Simulation summary

Zr4O (Cmce) by r2SCAN => absorptive part of the interband relative permittivity at 3 eV 13, absorptive part of the interband relative permittivity at 5 eV 8.4
Ga2CuAsTe2 (I-4m2) by r²SCAN+rVV10 => energy above hull (E_hull) 17 meV/atom, crystal binding energy relative to isolated atoms 3.39 eV atom⁻¹, ρ_calc 5.82 g/cm3, heat of formation with spin-orbit effects included -0.338 eV atom⁻¹
C4H14N2O11S2U (C2/c) by r²SCAN+rVV10 => N 2p orbital occupancy per atom 3.6, centroid of the occupied N 2p PDOS (E_VBM = 0) -6.71 eV, H 1s orbital occupancy per atom 0.6, centroid of the occupied H 1s PDOS (E_VBM = 0) -5.48 eV, U 6d orbital occupancy per atom 1.7, centroid of the occupied U 6d PDOS (E_VBM = 0) -3.67 eV
InSe3 (P1) by r²SCAN+rVV10 => effective mass of electrons at an angle of 25° to the crystallographic a axis 0.24 m_0, electron effective mass along a direction 16° from [1−1−1] 1.0 m_0, electron effective mass along a direction 11° from [01−1] 2.7 m_0
K2AsHF6 (P1) by r2SCAN => CBM effective mass 2.30 m_0
Y3Sc4Rh4 (Immm) by r2SCAN => ⟨q_Bader⟩(Y) 1.58 e, ⟨q_Bader⟩(Sc) 1.36 e, ⟨q_Bader⟩(Rh) -2.54 e
PbTmInCl6 (P-31c) by r²SCAN+rVV10 => ab-plane hole mass 1.7 m_0, hole mass parallel to the c-axis 14 m_0
InNb3P6O24 (R3) by r2SCAN => ⟨q_Bader⟩(In) 2.20 e, ⟨q_Bader⟩(Nb) 3.03 e, ⟨q_Bader⟩(P) 3.92 e, ⟨q_Bader⟩(O) -1.45 e